Calculated properties

Compound, Space group, System, Functional, Result
ScRh2Si, "I4/mmm, no. 139", -, PBEsol, incompressibility 202 GPa
Zr2AuGe2, P4/mbm, "(100) surface, 3.4 Å film", HISS, electronic density of states near the Fermi level (within about 0.2 eV) 0.584 states/eV per atom
TiNiCuZn, "F-43m, no. 216", "point defect Fe_Cu, 1 in 8", r2SCAN+rVV10, substitution energy 0.12 eV
Mo3VS3Se5, "P3m1, no. 156", -, r2SCAN+rVV10, a 3.261 Å; cell parameter along the c axis 25.46 Å